the reaction Al(C2H5)(EtCp)* → Al(C2H5)* + (EtCp)* on Al/Ni-terminated NiAl(110) by harmonic transition-state theory on rev-vdW-DF2 (remark: this method missed its lab check on barriers) => decadic logarithm of the forward rate coefficient in s⁻¹ at 200 °C 8.8, decadic logarithm of the forward rate coefficient in s⁻¹ at 300 °C 9.4, decadic logarithm of the forward rate coefficient in s⁻¹ at 400 °C 9.9, log10 of the reverse rate constant in s⁻¹ at 300 °C, per site at unit coverages 9.3
La$_2$Rh$_7$ (No. 166), r2SCAN structure by PBEsol + Boltzmann transport with a constant relaxation time (remark: the same calculation in r2SCAN missed its lab check on Hall coefficients for a constant mean free path; so anisotropic that a polycrystal's value can lie far from the mean) => low-field Hall coefficient R$_0$ for H ∥ a at T = 295 K 0.838 ×10⁻¹⁰ m³/C, ordinary weak-field Hall coefficient at 295 K with the field along the c axis (negative for electron-like carriers) 2.00 ×10⁻¹⁰ m³/C, directional mean of the ordinary Hall coefficient for ω$_{cτ}$ ≪ 1 at 295 K (R$_H$ < 0 for electrons) 1.23 ×10⁻¹⁰ m³/C
breakdown of CHCC already adsorbed on molybdenum (111) into CHC* and adsorbed C by RPBE//rev-vdW-DF2 (remark: not checked against measurements) => reaction energy relative to isolated adsorbed species, without coadsorbate interactions -0.11 eV
(110) SrTiO$_3$/BaTiO$_3$ perovskite SL, 2 and 2 cation planes in turn, stress-free, space group Pc, pseudocubic axes a ≤ b by GGA-PBEsol (remark: the same calculation in r2SCAN+rVV10 missed its lab check; the cell is polar, so this may be a frozen ferroelectric's response; omits the quantum motion that keeps real SrTiO3 non-polar) => soft-mode frequency along the a axis 114 cm⁻¹, frequency of the soft mode polarized along b 114 cm⁻¹, soft-mode frequency (E ∥ c) 113 cm⁻¹, Δε$_{soft}$/ε$_{ion}$ along a 0.15, proportion of the ionic dielectric response along b arising from the soft phonon 0.15, ratio of the soft-mode dielectric strength to the ionic permittivity along c 0.26